Compound & Space group & Case & Functional & Remark & Result \\
\hline
IrSrGe2 & R-3m, no. 166 & on the lattice of SrNiGe2 & r2SCAN+rVV10 & - & DOS near E_F (about ±0.2 eV) 0.443 states/eV per atom; mean Fermi velocity ⟨v_F⟩ 5.114 10⁵ m/s \\
Al2CuCo3 & P4mm, no. 99 & - & LDA & - & DOS near E_F (about ±0.2 eV) 0.750 states/eV per atom; spin polarization near the Fermi level -34.31 %; largest local spin magnetic moment μ_spin 1.243 Bohr magnetons \\
Ag2CuSbSe4 & I-42m & - & rMS-RPBEl & - & DOS near E_F (about ±0.2 eV) 0.197 states/eV per atom \\
TaW2Mo2 & I4/mmm & - & LDA (VWN) & - & DOS near E_F (about ±0.2 eV) 0.390 states/eV per atom \\
ZnSe & P6_3/mmc, no. 194 & - & r2SCAN+SOC & - & DOS near E_F (about ±0.2 eV) 0.081 states/eV per atom \\
Mo2Nb2TiN5 & P3m1, no. 156 & - & vdW-DF3-opt2 & - & DOS near E_F (about ±0.2 eV) 0.395 states/eV per atom \\
GaZnIr2 & P4/mmm, no. 123 & on the lattice of Ir2ZnAl & HISS+SOC & - & DOS near E_F (about ±0.2 eV) 0.171 states/eV per atom; mean Fermi velocity ⟨v_F⟩ 11.25 10⁵ m/s \\
SnGe & P-6m2, no. 187 & -3% uniaxial strain along [0001] & r2SCAN & - & DOS near E_F (about ±0.2 eV) 0.040 states/eV per atom; E_strain 10.52 meV/atom; σ_uniaxial (tensile > 0) -3.825 GPa \\
VO2At & Cmcm, no. 63 & on the lattice of TaO2At & LDA & - & DOS near E_F (about ±0.2 eV) 0.454 states/eV per atom \\
Ni2RuFeY4 & I4/mmm, no. 139 & -1.5% biaxial strain in the (110) plane & r2SCAN & - & DOS near E_F (about ±0.2 eV) 0.385 states/eV per atom; E_strain 5.517 meV/atom; average of the two in-plane principal stresses (tension taken as positive) -3.176 GPa \\
RuIr2Ba & R3m, no. 160 & on the lattice of BaIr2Ni & HSE06 & - & DOS near E_F (about ±0.2 eV) 0.915 states/eV per atom; mean Fermi velocity ⟨v_F⟩ 3.393 10⁵ m/s \\
GaMgBa & P4/nmm, no. 129 & on the lattice of BaMgSi & r2SCAN & - & DOS near E_F (about ±0.2 eV) 0.681 states/eV per atom; orientationally averaged unscreened plasma frequency 3.244 eV; Drude ħω_p (ab-plane component) 3.920 eV; unscreened plasma frequency along c 0.911 eV; ρ_0λ averaged over transport directions 18.92 10⁻¹⁶ Ω m²; resistivity–mean free path product in the basal plane 13.22 10⁻¹⁶ Ω m² \\
GaY2 & I4/mcm, no. 140 & - & PBEsol & - & DOS near E_F (about ±0.2 eV) 1.452 states/eV per atom; G_VRH 16.62 GPa; Hill-averaged Young's modulus 45.57 GPa; elastic stiffness coefficient c11 70.68 GPa; elastic stiffness coefficient c12 64.55 GPa; elastic stiffness coefficient c13 43.79 GPa \\
MgCu4Al & F-43m & on the lattice of MgCu4In & HSE06 & - & DOS near E_F (about ±0.2 eV) 0.408 states/eV per atom \\
CuNi & I4_1/amd, no. 141 & - & PBEsol & - & DOS near E_F (about ±0.2 eV) 1.431 states/eV per atom; mean Fermi velocity ⟨v_F⟩ 1.651 10⁵ m/s; orientationally averaged unscreened plasma frequency 3.901 eV; Drude ħω_p (ab-plane component) 4.079 eV; unscreened plasma frequency along c 3.517 eV; ρ_0λ averaged over transport directions 11.60 10⁻¹⁶ Ω m² \\
CuZr2Hf & P4/mmm, no. 123 & -0.8% biaxial strain in the (001) plane & r2SCAN & - & DOS near E_F (about ±0.2 eV) 0.712 states/eV per atom; mean Fermi velocity ⟨v_F⟩ 2.863 10⁵ m/s; E_strain 1.209 meV/atom; average of the two in-plane principal stresses (tension taken as positive) -1.179 GPa \\
Ni4N & Pm-3m, no. 221 & -0.8% biaxial strain in the (001) plane & r2SCAN & - & DOS near E_F (about ±0.2 eV) 1.363 states/eV per atom; spin polarization near the Fermi level -64.86 %; largest local spin magnetic moment μ_spin 0.784 Bohr magnetons; E_strain 1.778 meV/atom; average of the two in-plane principal stresses (tension taken as positive) -3.652 GPa \\
eta-Sn4Au & Ccce, no. 68 & +1.6% biaxial strain in the (010) plane & r2SCAN-L & - & DOS near E_F (about ±0.2 eV) 0.454 states/eV per atom \\
Y2C & P-3m1, no. 164 & - & AM05 & - & DOS near E_F (about ±0.2 eV) 1.004 states/eV per atom; mean Fermi velocity ⟨v_F⟩ 2.264 10⁵ m/s \\
BaSrPtZn & R3m & - & HSE06 & - & DOS near E_F (about ±0.2 eV) 0.515 states/eV per atom \\
Zr2VFe3 & R-3m & - & HSE06 & doubtful & DOS near E_F (about ±0.2 eV) 0.474 states/eV per atom; spin polarization near the Fermi level 44.25 %; largest local spin magnetic moment μ_spin 2.945 Bohr magnetons \\
RhW & Pmma, no. 51 & - & PBEsol & - & DOS near E_F (about ±0.2 eV) 0.726 states/eV per atom; mean Fermi velocity ⟨v_F⟩ 5.077 10⁵ m/s; G_VRH 162.9 GPa; Hill-averaged Young's modulus 417.8 GPa; orientationally averaged unscreened plasma frequency 6.768 eV; ρ_0λ averaged over transport directions 6.710 10⁻¹⁶ Ω m² \\
V4N3 & I4/mmm, no. 139 & - & r2SCAN & - & DOS near E_F (about ±0.2 eV) 0.578 states/eV per atom \\
Mo2TaZr & Fm-3m, no. 225 & on the lattice of ZrTaNb2 & r2SCAN & - & DOS near E_F (about ±0.2 eV) 1.317 states/eV per atom; mean Fermi velocity ⟨v_F⟩ 4.803 10⁵ m/s \\